crystal & space group & functional & first-order pressure coefficient of the electronic gap [meV/GPa] & calculated hydrostatic deformation potential of the gap (dE_g/dlnV) [eV] & calculated logarithmic volume derivative of the minimum direct bandgap [eV] & bulk modulus B [GPa] \\
\hline
HgGaCl$_{3}$ & No. 4 & r²SCAN+rVV10 & -37.8 & 0.53 & 0.17 & 14.1 \\